First-principles data

Q: What does HSE06 give for V_W point defect in a suspended 2H-WSe2 monolayer (remark: the spin is unsure; may be a broken-symmetry spin state; such sites, shapes and spins missed their lab check)?
A: The M_tot (spin only, q = -2) is 0.0 Bohr magnetons.

Q: What does HSE06 give for a Si vacancy with added 3 H near the interface of HfO2/SiO2 on Si0.75Ge0.25(001) strained to Si (3.1 Å into Si0.75Ge0.25 from interface 1 (top (001) face of Si0.75Ge0.25, in contact with SiO2)) (remark: one site in one model)?
A: The spin-only total magnetic moment of the supercell, charge state -1 is 0.00 Bohr magnetons.

Q: What does HSE06 give for an adatom of W on free-standing monolayer WS2 (2H) under 2% biaxial compression (remark: the same atoms are lower as another defect; the spin is unsure; such sites, shapes and spins missed their lab check)?
A: The M_tot (spin only, q = -1) is 3 Bohr magnetons.

Q: What does HSE06 give for V_N near the interface of SiO2 and Si3N4, with SiO2 on top (interface 1, depth 0.7 Å into a-Si3N4, 3 silicon neighbors) (remark: one site in one model)?
A: The spin-only total magnetic moment of the supercell, charge state 0 is 1 Bohr magnetons, the minimum Si–Si distance across the vacancy (q = 0) is 2.44 Å and the highest Hirshfeld atomic spin density, on Si, q = 0 is 0.42 Bohr magnetons.

Task: estimate the HSE06 result for a Ge dangling bond (backed by three O) with added H near the interface of nitrided GeO2 on Ge(001) (z = 5.1 Å into amorphous GeO2, with z = 0 at interface 1) (remark: one site in one model).
Answer: spin-only total magnetic moment of the supercell, charge state 0 0.00 Bohr magnetons

Task: estimate the HSE06 result for Si replacing B next to a vacant N site in a free-standing h-BN monolayer (remark: such sites, shapes and spins missed their lab check).
Answer: M_tot (spin only, q = 0) 0.0 Bohr magnetons, nearest-neighbor Si–N distance in charge state 0 1.77 Å, Q_B(Si) at q = 0 2.43 e, M_tot (spin only, q = -1) 1 Bohr magnetons, nearest-neighbor Si–N distance in charge state -1 1.85 Å and Q_B(Si) at q = -1 2.37 e

Task: estimate the HSE06 result for sulfur interstitial embedded in the layer of an unsupported 1T-PtS2 monolayer (remark: the same atoms are lower as another defect; may be a broken-symmetry spin state; such sites, shapes and spins missed their lab check).
Answer: M_tot (spin only, q = +1) 1 Bohr magnetons

Task: estimate the HSE06 result for oxygen-vacancy–nitrogen complex near the interface of an amorphous Al2O3 film on amorphous InGa3Zn2O8 (z = 0.3 Å into amorphous InGa3Zn2O8, with z = 0 at interface 1) (remark: one site in one model).
Answer: spin-only total magnetic moment of the supercell, charge state 0 1 Bohr magnetons, N–Ga bond length, the shortest bond of the N atom, in charge state 0 1.893 Å, q_IAO(N), charge state 0 -0.86 e and highest Hirshfeld atomic spin density, on N, q = 0 0.77 Bohr magnetons

Task: estimate the HSE06 result for an O vacancy with 2 N in place of 2 O beside it near the interface of amorphous SiO2 on amorphous InGaZnO4 (model 2) (2.3 Å into the amorphous InGaZnO4 from interface 1) (remark: one site in one model; its depth differs with its charge).
Answer: spin-only total magnetic moment of the supercell, charge state +3 1 Bohr magnetons and highest Hirshfeld atomic spin density, on N, q = +3 0.47 Bohr magnetons

Q: What does HSE06 give for a substitutional carbon defect (C_Si) near the SiO2-on-SiC interface (4H polytype, (1-100) plane) (1.1 Å into the 4H-SiC from interface 1, at a site bonded to 3 C + 1 O) (remark: one site in one model)?
A: The spin-only total magnetic moment of the supercell, charge state 0 is 0.00 Bohr magnetons, the C–O bond length, the shortest bond of the C atom, in charge state 0 is 1.446 Å and the q_IAO(C), charge state 0 is 0.28 e.

Task: estimate the HSE06 result for an O vacancy close to the o-Hf0.5Zr0.5O2(100)/a-SiO2 heterointerface (interface 1, depth 5.7 Å into a-SiO2, 2 silicon neighbors) (remark: one site in one model).
Answer: spin-only total magnetic moment of the supercell, charge state +2 0.00 Bohr magnetons and minimum Si–Si distance across the vacancy (q = +2) 3.47 Å

Task: estimate the HSE06 result for an O vacancy with added N near the interface of amorphous Al2O3 on amorphous In3GaZn2O8 (0.4 Å into the amorphous Al2O3 from interface 1) (remark: one site in one model).
Answer: spin-only total magnetic moment of the supercell, charge state -1 0.00 Bohr magnetons, N–Al bond length, the shortest bond of the N atom, in charge state -1 1.83 Å and q_IAO(N), charge state -1 -1.13 e

Task: estimate the HSE06 result for an N DB with two Si back bonds near the Si3N4/Al0.25Ga0.75N interfaces on the polar faces (N-face (000-1) Al0.25Ga0.75N/a-Si3N4 interface 2, 3.4 Å into the Si3N4) (remark: one site in one model).
Answer: spin-only total magnetic moment of the supercell, charge state -1 0.00 Bohr magnetons, N–Si bond length, the shortest bond of the N atom, in charge state -1 1.639 Å and q_IAO(N), charge state -1 -1.19 e

Task: estimate the rev-vdW-DF2 on r²SCAN+rVV10 geometries result for unsupported single-layer h-BN containing one B monovacancy (V_B) with a single Se atom on it (at its landing site).
Answer: total spin magnetic moment 1 Bohr magnetons

Task: estimate the HSE06 result for a Si dangling bond (backed by two Si and one O) with added O near the interface of HfO2 on Si(001) (at a depth of 0.5 Å in Si, measured from interface 1 between its upper (001) face and HfO2) (remark: one site in one model; the passivant also bonds to other atoms).
Answer: spin-only total magnetic moment of the supercell, charge state -1 0.00 Bohr magnetons, O–Si bond length, the shortest bond of the O atom, in charge state -1 1.595 Å and q_IAO(O), charge state -1 -0.93 e

Task: estimate the HSE06 result for interstitial H near the interface of SiO2 on Si(001) under 1.5% biaxial compression (site in a-SiO2 at 0.5 Å from interface no. 1, coordinated by 1 Si in the +1 state and by 1 Si in the -1 state) (remark: one site in one model).
Answer: spin-only total magnetic moment of the supercell, charge state +1 0.00 Bohr magnetons, H–Si bond length, the shortest bond of the H atom, in charge state +1 1.464 Å and q_IAO(H), charge state +1 -0.10 e

Q: What does HSE06 give for V_O defect in the interface region of a-Al2O3 on a-InGaZn4O7 (interface 2, depth 5.1 Å into a-Al2O3, 3 aluminum neighbors) (remark: one site in one model)?
A: The spin-only total magnetic moment of the supercell, charge state +1 is 1 Bohr magnetons, the minimum Al–Al distance across the vacancy (q = +1) is 2.65 Å and the highest Hirshfeld atomic spin density, on Al, q = +1 is 0.39 Bohr magnetons.

Task: estimate the HSE06 result for Ti adsorbed on free-standing monolayer 1T-ZrS2 (remark: such sites, shapes and spins missed their lab check).
Answer: M_tot (spin only, q = -1) 1 Bohr magnetons, nearest-neighbor Ti–S distance in charge state -1 2.33 Å, Δz of Ti above the outermost atomic plane (q = -1) 0.86 Å, Q_B(Ti) at q = -1 1.29 e, M_tot (spin only, q = -2) 0.0 Bohr magnetons and nearest-neighbor Ti–S distance in charge state -2 2.30 Å

Task: estimate the HSE06 result for an adatom of Au on free-standing monolayer SnS (puckered) (remark: such sites, shapes and spins missed their lab check).
Answer: M_tot (spin only, q = +1) 0.0 Bohr magnetons, nearest-neighbor Au–S distance in charge state +1 2.36 Å, Δz of Au above the outermost atomic plane (q = +1) 0.99 Å, Q_B(Au) at q = +1 -0.13 e, M_tot (spin only, q = 0) 1 Bohr magnetons and nearest-neighbor Au–S distance in charge state 0 2.44 Å

Task: estimate the HSE06 result for Cl adsorbed on free-standing monolayer 1T-HfS2 (remark: such sites, shapes and spins missed their lab check).
Answer: M_tot (spin only, q = +1) 0.0 Bohr magnetons, nearest-neighbor Cl–S distance in charge state +1 2.00 Å, Δz of Cl above the outermost atomic plane (q = +1) 1.92 Å, Q_B(Cl) at q = +1 -0.16 e, M_tot (spin only, q = 0) 1 Bohr magnetons and nearest-neighbor Cl–S distance in charge state 0 2.35 Å

Task: estimate the HSE06 result for a Si vacancy near the interface of pseudomorphic Si0.5Ge0.5 on Si(001) (2.0 Å into the Si from interface 1, at a site bonded to 4 Si) (remark: one site in one model).
Answer: spin-only total magnetic moment of the supercell, charge state +1 1 Bohr magnetons, minimum Si–Si distance across the vacancy (q = +1) 3.18 Å and highest Hirshfeld atomic spin density, on Si, q = +1 0.44 Bohr magnetons

Q: What does r2SCAN give for an Cu atom inserted into amorphous Si2N2O (q = -1, ensemble mean over amorphous models, lowest-energy site in each) (remark: a learned potential made the glass; the guest binds to a flaw of the glass in some cells)?
A: The total magnetic moment is 0 Bohr magnetons.

Task: estimate the HSE06 result for an adatom of C on free-standing monolayer 1T-SnS2 (remark: the same atoms are lower as another defect; such sites, shapes and spins missed their lab check).
Answer: M_tot (spin only, q = +2) 0.0 Bohr magnetons, nearest-neighbor C–S distance in charge state +2 1.71 Å, Δz of C above the outermost atomic plane (q = +2) 0.55 Å, Q_B(C) at q = +2 -0.55 e, M_tot (spin only, q = +1) 1 Bohr magnetons and nearest-neighbor C–S distance in charge state +1 1.55 Å

Q: What does HSE06 give for O on As's site with added H near the interface of Al2O3 on As-terminated In0.5Ga0.5As(001) (4.4 Å deep in In0.5Ga0.5As, interface 1, top As-terminated In0.5Ga0.5As(001)/Al2O3 interface) (remark: one site in one model)?
A: The spin-only total magnetic moment of the supercell, charge state 0 is 0.00 Bohr magnetons.

Q: What does r2SCAN give for a single Cu impurity atom in glassy SiOₓ with x = 1.5 (charge q = 0, average of all cells) (remark: the glass is a bond-switching model)?
A: The total spin moment at the transition state (TS) of the hop is 1 Bohr magnetons, the first-neighbor distance of Cu at the saddle point for migration is 2.04 Å and the network deformation energy of the glass in the activated state of the diffusion hop is 0.76 eV.

Task: estimate the HSE06 result for Sb on In's site beside a vacancy of Se in free-standing monolayer InSe (remark: such sites, shapes and spins missed their lab check).
Answer: M_tot (spin only, q = 0) 0.0 Bohr magnetons, nearest-neighbor Sb–Se distance in charge state 0 2.68 Å, Q_B(Sb) at q = 0 -0.05 e, M_tot (spin only, q = -1) 1 Bohr magnetons, nearest-neighbor Sb–In distance in charge state -1 2.86 Å and Q_B(Sb) at q = -1 -0.14 e

Task: estimate the HSE06 result for substitutional N on one Se site with an adjacent Se vacancy on the opposite side of free-standing monolayer 2H-MoSe2 (remark: such sites, shapes and spins missed their lab check).
Answer: M_tot (spin only, q = -1) 2 Bohr magnetons, nearest-neighbor N–Mo distance in charge state -1 1.94 Å and Q_B(N) at q = -1 -1.33 e

Q: What does HSE06 give for an O vacancy near the interface of amorphous Al2O3 on amorphous SiO2 (1.7 Å into the amorphous SiO2 from interface 1, at a site bonded to 2 Si) (remark: one site in one model)?
A: The spin-only total magnetic moment of the supercell, charge state +2 is 0.00 Bohr magnetons and the minimum Si–Si distance across the vacancy (q = +2) is 5.15 Å.

Task: estimate the HSE06 result for a Si dangling bond (backed by two Si and one O) with As in place of the Si near the interface of HfO2/SiO2 on Si(001) (at a depth of 0.6 Å in Si, measured from interface 1 between its upper (001) face and SiO2) (remark: one site in one model).
Answer: spin-only total magnetic moment of the supercell, charge state -1 1 Bohr magnetons, As–Si bond length, the shortest bond of the As atom, in charge state -1 2.35 Å, q_IAO(As), charge state -1 -0.05 e and highest Hirshfeld atomic spin density, on As, q = -1 0.63 Bohr magnetons

Q: What does HSE06 give for interstitial H atom in the vicinity of the a-HfO2/a-SiO2 interface (0.8 Å from interface 1 in a-SiO2, bonded to 1 O for q = +1 and to 1 Hf for q = -1) (remark: one site in one model; the H stays a proton, with its electrons on the stack's own atoms)?
A: The spin-only total magnetic moment of the supercell, charge state 0 is 1 Bohr magnetons, the H–O bond length, the shortest bond of the H atom, in charge state 0 is 0.975 Å, the q_IAO(H), charge state 0 is 0.40 e and the highest Hirshfeld atomic spin density, on Hf, q = 0 is 0.38 Bohr magnetons.

Q: What does HSE06 give for a vacancy of Te beside a vacancy of Te in the same plane in free-standing monolayer 2H-MoTe2 (remark: such sites, shapes and spins missed their lab check)?
A: The M_tot (spin only, q = +1) is 1 Bohr magnetons and the M_tot (spin only, q = 0) is 0.0 Bohr magnetons.

Task: estimate the HSE06 result for oxygen-vacancy–fluorine complex near the interface of an amorphous Al2O3 film on amorphous InGaZnO4 (z = 0.4 Å into amorphous Al2O3, with z = 0 at interface 2) (remark: one site in one model).
Answer: spin-only total magnetic moment of the supercell, charge state +1 0.00 Bohr magnetons, F–Al bond length, the shortest bond of the F atom, in charge state +1 1.762 Å and q_IAO(F), charge state +1 -0.49 e